First-principles data

We ran PBEsol on an Au-for-Rh substitution (Au$_\text{Rh}$) in SrRhZnIn (No. 160) (1 in 8) and found that its average DOS within approximately ±0.4 eV of the Fermi level is 0.567 states/eV per atom.
We ran r2SCAN+SOC on Zr3Ta5C8 (C2/m) and found that its average DOS within approximately ±0.4 eV of the Fermi level is 0.262 states/eV per atom.
We ran r2SCAN+rVV10 on a neutral missing Si atom (V$_\text{Si}$) in Ni$_5$Ga$_2$Si (No. 139) (32-atom cell) (remark: doubtful: the average over energy may be far from the value at the Fermi level itself, and can even change the other way) and found that its average DOS within approximately ±0.4 eV of the Fermi level is 0.765 states/eV per atom.
When Ga substituting for Mn in a sheet of VMn3Te8 (1 in 9) is calculated with HSE06, the average DOS within approximately ±0.4 eV of the Fermi level is 0.243 states/eV per atom, the degree of spin polarisation around E$_F$ is 36.21 % and the max. atomic spin moment m$_s$ is 3.947 Bohr magnetons.
When a Zn-for-Al substitution (Zn$_\text{Al}$) in InGaAlSb$_3$ (No. 38) (1 in 4) is calculated with PBEsol+D3(BJ), the average DOS within approximately ±0.4 eV of the Fermi level is 0.372 states/eV per atom.
When Sc4Rh3Cu (P4/mmm) is calculated with r2SCAN, the average DOS within approximately ±0.4 eV of the Fermi level is 0.452 states/eV per atom.
When a Sn-for-Al substitution (Sn$_\text{Al}$) in Y$_3$AlO (No. 166) (1 in 7) is calculated with r2SCAN, the average DOS within approximately ±0.4 eV of the Fermi level is 0.626 states/eV per atom.
When Ba$_3$Mg$_4$Zn$_4$ (No. 121) is calculated with HSE12s, the average DOS within approximately ±0.4 eV of the Fermi level is 0.750 states/eV per atom.
When VIrCoGa (F-43m) is calculated with TM, the average DOS within approximately ±0.4 eV of the Fermi level is 0.475 states/eV per atom, the degree of spin polarisation around E$_F$ is 84.80 % and the max. atomic spin moment m$_s$ is 1.449 Bohr magnetons.
We ran rVV10 on a Bi-for-Te substitution (Bi$_\text{Te}$) (site 3 of 4) in Nb$_2$MoSe$_2$Te$_4$ (No. 156) (1 in 16) (remark: doubtful: the cells may differ in a second way, such as a distortion that only some of them made, so their differences needn't come from the stated change) and found that its average DOS within approximately ±0.4 eV of the Fermi level is 0.645 states/eV per atom.
When Sr$_2$ZnGa$_3$Al$_4$ (No. 115) is calculated with r2SCAN, the average DOS within approximately ±0.4 eV of the Fermi level is 0.228 states/eV per atom.
We ran r2SCAN+D3(BJ)-ATM on Ba$_5$V$_5$O$_{14}$ (No. 164) (remark: doubtful: the run may have ended in a false, metastable or unconverged electronic or spin state) and found that its average DOS within approximately ±0.4 eV of the Fermi level is 0.262 states/eV per atom and its degree of spin polarisation around E$_F$ is 96.65 %.